Calculated properties

Compound; System; Theory; Remark; Result
gaseous Ge(SH); name: (sulfanyl)germanium; PBE0-D3(BJ)//ωB97X-D3(BJ); not checked against measurements; "vertical ionization potential 7.44 eV; adiabatic IP 7.39 eV; vertical EA 0.84 eV; electron affinity E(optimized neutral) − E(optimized anion) 1.01 eV; anion VDE 1.13 eV"
gaseous SiMeF2; name: difluoro(methyl)silicon; ωB97M-V//ωB97X-D3(BJ); not checked against measurements; "vertical ionization potential 8.80 eV; adiabatic IP 7.53 eV; vertical EA 1.02 eV; anion VDE 2.23 eV"
gaseous CoF(OH); name: fluoro(hydroxo)cobalt; CCSD(T)//ωB97X-D3(BJ); "not checked against measurements; not a one-electron transition, so may not be a spectrum's first strong band"; vertical ionization potential 10.50 eV
gaseous Sr(OH); name: hydroxostrontium; ωB97M-V//ωB97X-D3(BJ); not checked against measurements; "vertical ionization potential 5.06 eV; adiabatic IP 5.00 eV; vertical EA 0.75 eV; electron affinity E(optimized neutral) − E(optimized anion) 0.78 eV; anion VDE 0.80 eV"
gaseous AlFBr2; name: dibromofluoroaluminium; B2GP-PLYP-D3(BJ)//ωB97X-D3(BJ); -; "vertical ionization potential 11.12 eV; adiabatic IP 10.73 eV"
gaseous NbCl5; name: niobium pentachloride; r²SCAN-D4//ωB97X-D3(BJ); not checked against measurements; "vertical ionization potential 10.58 eV; adiabatic IP 10.01 eV; vertical EA 2.59 eV; electron affinity E(optimized neutral) − E(optimized anion) 2.95 eV; anion VDE 3.06 eV"
gaseous VH4; name: vanadium tetrahydride; B2GP-PLYP-D3(BJ)//ωB97X-D3(BJ); not checked against measurements; "vertical ionization potential 9.20 eV; vertical EA 2.13 eV; electron affinity E(optimized neutral) − E(optimized anion) 2.43 eV"
gaseous Nb(NH2); name: amidoniobium; CCSD(T)//ωB97X-D3(BJ); not checked against measurements; "vertical ionization potential 6.63 eV; adiabatic IP 6.62 eV; vertical EA 0.70 eV; electron affinity E(optimized neutral) − E(optimized anion) 0.73 eV; anion VDE 0.73 eV"
gaseous B(SH)2; name: bis(sulfanyl)boron; PBE0-D3(BJ)//ωB97X-D3(BJ); not checked against measurements; "vertical ionization potential 8.17 eV; adiabatic IP 7.05 eV; vertical EA 0.43 eV; electron affinity E(optimized neutral) − E(optimized anion) 1.02 eV; anion VDE 1.47 eV"
gaseous Zn(OSiMe3); name: (trimethylsiloxo)zinc; CCSD(T)//ωB97X-D3(BJ); not checked against measurements; "vertical ionization potential 8.56 eV; adiabatic ionisation potential (AIP) for forming the rearranged cation 6.09 eV; vertical EA 1.73 eV; electron affinity E(optimized neutral) − E(optimized anion) 1.97 eV; anion VDE 2.41 eV"
gaseous AlMe2(OCH2CF3); name: dimethyl(2,2,2-trifluoroethoxo)aluminium; r²SCAN-D4//ωB97X-D3(BJ); not checked against measurements; "vertical ionization potential 9.49 eV; adiabatic ionisation potential (AIP) for forming the rearranged cation 8.53 eV; electron affinity E(optimized neutral) − E(optimized anion) 0.36 eV; anion VDE 1.26 eV"
gaseous Ni(CO)3(NH3); name: amminetricarbonylnickel; ωB97M-V//ωB97X-D3(BJ); "not checked against measurements; the double hybrid and the other functionals disagree"; "vertical ionization potential 7.33 eV; adiabatic IP 6.67 eV"